Computed values

compound  symmetry  system  theory  result
Ti-Nb-Ru-Al compound Ti2NbRuAl4  No. 47  neutral H interstitial (H_i), 32-site supercell  HSE  density of electronic states g(E) within roughly 0.4 eV on either side of the Fermi level 0.478 states/eV per atom
tantalum molybdenum gallium carbide (TaMo7Ga4C4)  No. 12  closely spaced impurity pair  r²SCAN  density of electronic states g(E) within roughly 0.4 eV on either side of the Fermi level 0.545 states/eV per atom; pair interaction energy E_int (negative values indicate attraction) -0.013 eV
Mo4Pd5Pt3  C2  -  TPSS  density of electronic states g(E) within roughly 0.4 eV on either side of the Fermi level 0.646 states/eV per atom
titanium nickel sulfide (Ti3NiS6)  No. 163  -  GGA-PBEsol  density of electronic states g(E) within roughly 0.4 eV on either side of the Fermi level 0.433 states/eV per atom
Pt-Pd compound Pt7Pd  No. 225  -  r²SCAN+SOC  density of electronic states g(E) within roughly 0.4 eV on either side of the Fermi level 1.393 states/eV per atom
La3B4  Immm  neutral B vacancy (site 2 of 2), 35-atom cell  GGA-PBEsol  density of electronic states g(E) within roughly 0.4 eV on either side of the Fermi level 0.719 states/eV per atom
W-Ir-Pd compound WIr2Pd  No. 187  substitutional Au impurity at the Pd site (AuPd), 11.1% Au-doped, under +0.75% (0001) epitaxial strain  GGA-PBEsol  density of electronic states g(E) within roughly 0.4 eV on either side of the Fermi level 0.715 states/eV per atom
double perovskite ReCdBa2O6  -  substitutional Sr impurity at the Ba site (SrBa), 1-in-8 replacement  GAM  density of electronic states g(E) within roughly 0.4 eV on either side of the Fermi level 0.390 states/eV per atom; spin polarization P close to the Fermi level 75.79 %; total spin moment m_s of the cell 3.999 μ_B; highest spin moment of any atom 0.749 μ_B